clean amorphous InGaZnO<sub>4</sub> surface, etch step COF2(g) → COF (on 1 Ga and 1 O) + F (on 2 Zn), with the surface's O-Ga and In-O formed (COF2 breaking its C-F bond), simulation cell of 1.16 nm² by r2SCAN+rVV10 (remark: one patch of a glass that a learned potential made; the saddle covers only a later part of the step; charges from the smooth valence density) => Bader charge on the reacting In in the TS 1.85 e, Bader charge on the reacting O in the TS -1.24 e, Bader charge on the reacting C in the TS 2.38 e, Bader charge on the reacting F in the TS -0.66 e
hydroxylated bixbyite In<sub>2</sub>O<sub>3</sub>(111) with 3.4×10¹⁴ cm⁻² bridging OH groups, reaction O-Sn(tBu)(NMe2)2* + H2O → O-Sn(tBu)(NMe2)(OH)* + HNMe2 (co-reactant's ligand exchange; following O-H* + Sn(tBu)(NMe2)3 → O-Sn(tBu)(NMe2)2* + HNMe2; the grafted Sn is bonded to one O of the surface), A = 1.78 nm² per surface cell by r2SCAN+rVV10 => Bader charge on the reacting In atom in the transition state 1.96 e, Bader charge on the reacting Sn atom in the transition state 2.02 e, Bader charge on the reacting N atom in the transition state -1.21 e, Bader charge on the reacting O atom in the transition state -1.22 e, Bader charge on the reacting H atom in the transition state 0.56 e
clean (11-20)-oriented InN surface, reaction NH3(g) → NH2* + H* (dissociative adsorption; NH2 goes to the In atom and H to the N atom) at two bonded surface atoms (bare In and bare N), A = 1.40 nm² per surface cell by r2SCAN+rVV10 => Bader charge on the reacting In atom in the transition state 1.56 e, Bader charge on the reacting H atom in the transition state 0.49 e
hydroxylated rutile SnO<sub>2</sub> (110) surface with terminal and bridging OH densities of 4.7 and 4.7 nm⁻² respectively, reaction O-InMe(dmp)* + H2O → O-In(OH)(dmp)* + CH4 (co-reactant's ligand exchange; following O-H* + InMe2(dmp) → O-InMe(dmp)* + CH4; the grafted In is bonded to two OH of the surface; dmp = 3-dimethylaminopropyl), A = 1.29 nm² per surface cell by r2SCAN+rVV10 (remark: sensitive to the slab's thickness) => Bader charge on the reacting In atom in the transition state 1.66 e, Bader charge on the reacting C atom in the transition state -0.43 e, Bader charge on the reacting O atom in the transition state -1.21 e, Bader charge on the reacting H atom in the transition state 0.45 e